crystal & method & remark & thermochemical threshold energy at 0 K [eV] \\
\hline
the gas-phase ion-pair formation e⁻ + TaF5(PH3) → TaF5⁻ + PH3⁺ + e⁻ & r²SCAN-D4//ωB97X-D3(BJ) & not checked against measurements & 9.20 \\
I⁻ + InH⁺ ion-pair channel of gas-phase InHI under electron impact & r²SCAN-D4//ωB97X-D3(BJ) & not checked against measurements & 6.72 \\
the gas-phase ion-pair formation e⁻ + W(CO)(NH3) → W(NH3)⁻ (as loosely held pieces) + CO⁺ + e⁻ & B2GP-PLYP-D3(BJ)//ωB97X-D3(BJ) & not checked against measurements & 15.62 \\
ionizing electron–Hf(OH)4 collision in the gas phase that yields the Hf(OH)3 cation, a neutral OH fragment and 2 free electrons & ωB97M-V//ωB97X-D3(BJ) & not checked against measurements & 12.04 \\